Calculated properties

r2SCAN gives S substituting for Co at the coincidence interface of Si-terminated CoSi2(111) with Ru(0001) (substituting on the most compressed Co site, one solute atom per 0.86 nm², matched at 7:13 surface cells, rotated by 5.2°, Ru strained by 2% and 2%) (remark: not checked against measurements; an idealized interface, with no sites tried inside the Ru) a segregation energy E_seg (zero: solute substituting in bulk CoSi2, negative: bound) of 0.25 eV.

HSE06 on r²SCAN geometries predicts that an O atom (bonded to 1 In, 2 Ga and 1 Zn; 3.38 Å from the defect) at an O vacancy holding one H (charge -1; as H on metal; the missing O was bonded to 1 In and 2 Ga; nearest metals Ga at 1.9 Å, In at 2.5 Å, Ga at 2.7 Å, In at 3.0 Å and In at 3.6 Å) in amorphous mixed oxide of indium, gallium and zinc in the atomic proportions 1:2:1 (remark: such values missed their lab check; a learned potential made the glass; metals trap two of the electrons, and in HSE06 such forms are almost never as stable as charge +1; includes a lasting rearrangement of the glass) has a C_Q (e²qQ/h) of ¹⁷O of 1.17 MHz.